Computed values

DFT (PBE) gives monoclinic SbPO5 (Cc, no. 9) a heat of formation of -1.37 eV/atom.
DFT (PBEsol) gives monoclinic Pb2Ti4O9F2 (C2/m, no. 12) a d_min(F–first shell) of 2.279 angstrom and a distance from F to its farthest first-shell neighbor of 2.559 angstrom.
DFT (r2SCAN) gives a sheet of NiClI (remark: doubtful) a conduction band minimum below the vacuum level of 4.29 eV.
DFT (PBEsol) predicts that CsCl-type TiCu has a DOS within ~0.2 eV of E_F of 0.929 states/eV per atom, a mean Fermi velocity ⟨v_F⟩ of 2.802 10⁵ m/s, a spin polarization P close to the Fermi level of -4.05 % and a maximum local spin moment of 0.557 μ_B.